| Compound | Functional | Remark | E_act vs. separately adsorbed reactants [eV] |
|---|---|---|---|
| the reaction CH3C(CH3)N* + O* → CH3C(CH2)N* + OH* on Mo(110) | rev-vdW-DF2 | this method missed its lab check | 1.28 |
| cyclo[CH(O)CHCHCHCHCH](ads) + O(ads) → cyclo[CCH(O)CHCHCHCH](ads) + OH(ads) on Ru(101̄1) | rev-vdW-DF2 | this method missed its lab check | 1.62 |